crystal, case, theory, remark, result
one helium atom on suspended graphene containing a single carbon vacancy, in its physisorption well, rev-vdW-DF2 on r2SCAN+rVV10 geometries, -, net spin moment 1.86 μB
gas-phase reaction GeF2(OH)2 → GeF2(OH) + OH, -, CCSD(T)//PBE0-D3(BJ), not checked against measurements, bond dissociation enthalpy at 298 K 447.0 kJ/mol
beta-trisilicon tetranitride, "interstitial N (N_i), net spin 1 μB at charge 0 and 0 μB at charge -1, in a metastable form at charge 0", r²SCAN, -, mass-weighted displacement ΔQ between the charge states (0/-1) 2.30 amu^½ Å; largest displacement of an atom between the charge states (0/-1) 0.33 Å
the reaction hfac* → CF3CCHC(CF3)O* + O* on Al-terminated θ-CuAl2(001), hfac: hexafluoroacetylacetonate, RPBE//rev-vdW-DF2, not checked against measurements; the surface itself rearranges, reaction energy (each species adsorbed separately) -1.35 eV
a-In–Ga–Zn–O with cation ratio In:Ga:Zn = 4:2:3, "O atom (bonded to 2 In and 2 Zn at 2.00 to 2.19 Å), defect-free, quenched sample 5", LAK on r2SCAN geometries, such values missed their lab check; a learned potential made the glass, quadrupole coupling C_Q of ¹⁷O 2.34 MHz
alpha-quartz silicon(IV) oxide, "substitutional Ge on the Si site neighboring a Na interstitial (Ge_Si–Na_i), charge +1, atom: Na with 6 O at 2.18 to 2.50 Å and 2 Si at 2.79 to 2.82 Å, part of the defect", HSE06 ΔSCF on r2SCAN geometries, "such values missed their lab check, which had only other elements", core-level Na 1s binding-energy shift (relative to interstitial Na at charge +1) -0.09 eV
fully strained (unrelaxed in-plane) epitaxial Hf layer on Ta(100), -, rev-vdW-DF2, the same calculation in r2SCAN+rVV10 missed its lab check on wetting, "energy per atom to add monolayer 1 from the unstrained bulk metal (negative if it wets) -0.64 eV; energy per atom to add monolayer 2 from the unstrained bulk metal 0.29 eV; energy per atom to add monolayer 3 from the unstrained bulk metal 0.07 eV; change in surface energy from the first monolayer, against the bulk metal -0.94 J/m²; binding energy per atom of the first monolayer against free atoms (positive if bound) 7.12 eV; energy per atom to bury the first monolayer under the substrate's top layer 1.11 eV"
substitutional N on the O site in amorphous In-Zn-O (In:Zn = 2:1), "at an O site originally bonded to In at 2.13 Å, In at 2.17 Å, In at 2.18 Å, In at 2.24 Å", HISS, "a learned potential made the glass; not checked against measurements, and a related check on crystals missed; a single hole may be bound too weakly; one site in one model", transition level below conduction band (+1/0) 0.36 eV; transition level below conduction band (0/-1) 0.74 eV; transition level above valence band (+1/0) 2.33 eV; transition level above valence band (0/-1) 1.95 eV
reaction Rh(acac)(CO)2* → Rh(CH3C(O)CC(CH3)O)(CO)2* + H* on Al/Rh-terminated RhAl(110), acac: acetylacetonate, RPBE//rev-vdW-DF2, further bonds break past the saddle, activation barrier from the adsorbed reactant 0.02 eV; energy of the transition state relative to the gas-phase reactant -0.34 eV
B atom at an interstitial site inside a suspended 2H-MoSe2 monolayer, -, rev-vdW-DF2, not checked against measurements, binding energy of the free neutral atom to the sheet (positive if bound) 3.47 eV
SiO2 on Si0.5Ge0.5(001) strained to Si, "Si dangling bond (backed by two Si and one Ge, a model of the Pb1 centre) near the interface, 1.0 Å into the Si0.5Ge0.5 from interface 1, total charge +1, reaction: Si-H → bare Si + H in a nearby bond", HSE, one path at one site in one model; this method missed its lab check, energy of the transition state relative to the neutral passivated site alone and a hole at the valence edge of Si0.5Ge0.5 2.74 eV; energy of the final state relative to the neutral passivated site alone and a hole at the valence edge of Si0.5Ge0.5 2.13 eV
amorphous In-Ga-O with In:Ga = 2:1, "In atom (bonded to 5 O and 1 H; to 5 O without the defect; 2.43 Å from the defect) at interstitial H (charge -1; as H on metal; nearest metals In at 1.9 Å, In at 2.0 Å, In at 2.4 Å, Ga at 2.7 Å and Ga at 3.2 Å)", r²SCAN, "such values missed their lab check, which had only other elements; a learned potential made the glass; usually not the lowest form at this charge", quadrupole coupling C_Q of ¹¹⁵In 263 MHz; field-gradient asymmetry η 0.62